Calculated properties

crystal & symmetry & theory & remark & result \\
\hline
hexagonal MgCu$_{2}$Zn$_{3}$ & #191 & PET-OMAD-S (machine-learned potential) & - & G$_{H}$ 49.95 GPa; modulus of elasticity (Hill average) 127.2 GPa; C11 151.9 GPa; C12 58.99 GPa; C13 57.39 GPa; C33 196.4 GPa \\
Al2SSe2 & Cc & PBEsol & without LO-TO splitting & maximum zone-center phonon frequency (no LO-TO splitting) 482 cm^-1 \\
TiTa2Ru & I4/mmm & r²SCAN & - & ab-plane electron-phonon resistivity at room temperature 13.69 μΩ·cm; phonon contribution to the c-axis resistivity at room temperature 40.30 μΩ·cm; electron-phonon coupling parameter 0.406; electron mean free path at room temperature 6.567 nm \\
trigonal Mg$_{2}$Y$_{3}$Sn & #164 & r2SCAN-L & - & calculated band-gap energy 0.00 eV \\